Al_Ga accompanied by added F near the interface of an a-SiO2 layer on a-InGaZnO4 (model #2), 4.1 Å into the amorphous InGaZnO4 from interface 1 by HISS (remark: one site in one model; includes a wider rearrangement of the stack; the same calculation in HSE06 missed its lab check) => +1/-1 trap level above the valence band edge of amorphous InGaZnO4 1.70 eV
gas-phase dissociative ionization e⁻ + Mo(NtBu)2Cl2 → Mo(NtBu)2Cl + Cl⁺ + 2 e⁻ by r2SCAN-D4//ωB97X-D3(BJ) (remark: not checked against measurements) => thermodynamic threshold (T = 0 K) 17.35 eV
clean TiN(100), reaction ethanedithiol → C2H5S2* + H* (by S-H scission, with the H going to the surface's N; ethanedithiol = 1,2-ethanedithiol), 1.16 nm² cell, gas at 10 Pa by transition-state theory on r2SCAN+rVV10 (remark: this method missed its lab check on sticking probabilities; its electronic state is in doubt) => lg(A/s⁻¹) for the forward reaction of the adsorbed reactant, T = 250 °C 12.5, log10 k_fwd (k_fwd in s⁻¹, adsorbed reactant) at 250 °C 11.8
the reaction Sc(MeCp)2* + H* → Sc(MeCp)* + MeCpH* on Al/Sc-terminated Al3Sc(111), MeCpH: 1-methylcyclopentadiene by optB88-vdW//rev-vdW-DF2 (remark: the same calculation in rev-vdW-DF2 missed its lab check; the surface itself rearranges; only an estimate, as no saddle converged) => E_act vs. separately adsorbed reactants 1.52 eV
freestanding Hf0.5Zr0.5O2 membrane with (010) faces and 6 cation layers, derived from the monoclinic P21/c polymorph, Hf and Zr in alternate planes, at +3% biaxial strain, bare by HSE06 on r2SCAN+rVV10 geometries (remark: not checked against measurements) => surface energy γ (mean of both faces, relative to the equally strained crystal) 1.7 J/m2, total energy referenced to the zero-strain bulk monoclinic phase (space group P21/c) 533.5 meV per cation, energy of the equally strained parent crystal relative to the unstrained bulk monoclinic (P21/c) phase 41.7 meV per cation, absolute electrostatic potential energy difference between the vacuum regions on either side of the slab 0.09 eV
polar orthorhombic (Pca21) ZrO2 with Nb on 12.5% of the cation sites and compensating vacancies on 3.12% of the cation sites, stress-free, one quasi-random Zr27Nb4O64 cell, single domain, axis 1 the long one and 3 along the polarization as counted from fluorite by r2SCAN+rVV10 (remark: not checked against measurements) => piezoelectric coefficient e33 -2.18 C/m2, piezoelectric coefficient e31 -2.83 C/m2, piezoelectric coefficient e32 -2.70 C/m2, piezoelectric coefficient e15 -0.36 C/m2, piezoelectric coefficient e24 0.50 C/m2
otherwise H-covered Si(001)-2×1 with unrebonded SB steps, reaction Ge2H6(g) → Ge2H5* + H* (dissociative adsorption) at two neighbouring atoms of a step's edge (bare Si and bare Si), 4.73 nm² cell by r2SCAN+rVV10 => change in activation energy on including ZPE, with the adsorbed state as the initial state -0.04 eV, ZPE correction to the apparent activation barrier, measured from the separated reactants -0.04 eV, ΔZPE_ads before reaction 0.01 eV, change in the product's energy relative to the separated reactants on including ZPE 0.04 eV
AlN, interstitial Mo (Mo_i) diffusion, path: the lowest for long-range travel within one plane, charge +2 by HSE (remark: not checked against measurements) => activation energy for migration 2.33 eV, migration volume (positive if pressure raises the barrier) 0.5 Å³
amorphous InZnO_x (In/Zn = 5/1), Zn atom (neighbours O at 1.92, 1.93 and 1.95 Å; nearest metal In at 2.92 Å; 2.06 Å from the defect) at an O vacancy (charge +1; the missing O was bonded to 1 In and 2 Zn; nearest metals In at 1.7 Å, Zn at 2.1 Å, Zn at 2.7 Å, In at 3.6 Å and In at 3.6 Å) by r²SCAN (remark: not checked against measurements; a learned potential made the glass; the isotropic part lacks core polarization; this form is never the stable one in HSE06) => isotropic value of the ⁶⁷Zn hyperfine A tensor 31.5 MHz, ⁶⁷Zn hyperfine tensor eigenvalue closest to zero 22.8 MHz, ⁶⁷Zn hyperfine tensor eigenvalue of second-largest magnitude 26.7 MHz, principal ⁶⁷Zn HFCC (largest in magnitude) 45.1 MHz
Co [P6_3/mmc], cleavage along a (0001) plane decorated with H interstitials, 6.37 H per nm² or 1 per 3 primitive cells of the plane, neutral cell, cut between atomic planes 1.98 Å apart by GGA-PBEsol => energy per unit area to pull the two half-crystals rigidly apart by 0.25 Å 0.404 J/m2, energy per unit area to pull the two half-crystals rigidly apart by 0.45 Å 1.031 J/m2, energy per unit area to pull the two half-crystals rigidly apart by 0.52 Å 1.268 J/m2, energy per unit area to pull the two half-crystals rigidly apart by 0.65 Å 1.704 J/m2, energy per unit area to pull the two half-crystals rigidly apart by 0.9 Å 2.468 J/m2, energy per unit area to pull the two half-crystals rigidly apart by 1.4 Å 3.529 J/m2
Ba-doped, O-deficient tetragonal HfO2 (P42/nmc) with Ba on 3.12% of cation sites and compensating vacancies on 1.56% of O sites, clamped to the polar phase's (111) plane at +1% biaxial strain, in its own lowest orientation, one quasi-random Hf31BaO63 cell by r2SCAN+rVV10 (remark: this method missed its lab check; the tetragonal cell is distorted, and is tetragonal only on average) => energy relative to the polar orthorhombic Pca2_1 film 47.6 meV per formula unit
the reaction CHNH* → CH* + NH* on Al-terminated Al3Ta(110) by RPBE//rev-vdW-DF2 (remark: not checked against measurements) => reaction energy with each species adsorbed separately -0.56 eV
hexagonal La2O3 [P-3m1], Ru migration by the interstitial mechanism, path: the lowest for long-range travel within one plane, charge +1 by GGA-PBEsol (remark: the supercell may bias an open shell's anisotropy; not checked against measurements) => strain derivative of the migration barrier for biaxial strain in the (001) plane (tensile positive) -81 meV/%, (∂Em/∂ε)_min over orientations, uniaxial stress along [100], tension positive -80 meV/%, upper limit over orientations of the slope of hopping barrier versus tensile strain, uniaxial loading along [100] 17 meV/%
H2* + O* → OH* + H* on Ru(0001) by optB88-vdW//rev-vdW-DF2 (remark: not checked against measurements) => reaction energy with each species adsorbed separately 0.03 eV
SiO2(101) (α-cristobalite, 4.9 single silanols/nm²), reaction O-H* + SiH2(NEt2)2 → O-SiH(NEt2)2* + H2 (first ligand exchange), 1.63 nm² cell by rev-vdW-DF2//r2SCAN+rVV10 (remark: not checked against measurements) => binding energy of the reactant to the surface (negative if bound) -0.96 eV, reaction energy from separated reactants to separated products -1.77 eV, reaction energy from separated reactants to separated products at the most favorable site found -1.83 eV, relative energy of the adsorbed product state before desorption (separated reactants = 0) -1.72 eV, desorption energy of the gas-phase product -0.06 eV
the gas-phase reaction WCl5 + Si(OOH)(OSiH3)3 → W(OOSi(OSiH3)3)Cl4 + HCl, second reactant: a molecular model of a hydroperoxide; surface modeled: silica by PW6B95-D3(BJ)//ωB97X-D3(BJ) (remark: not checked against measurements; strong spin-orbit coupling is left out) => ΔH‡(298 K) relative to separated reactants on the doublet surface 3.3 kJ mol⁻¹